First-principles data

[HSE06] interstitial hydrogen in amorphous indium tin oxide (In:Sn = 5:1), sample #3 (155 atoms), Fermi level at the CBM, relative to ½H2 (remark: a learned potential made the glass; not checked against measurements; includes a lasting rearrangement of the glass): formation energy at the most stable site (charge -1, as a hydroxyl beside two trapped electrons) = -0.05 eV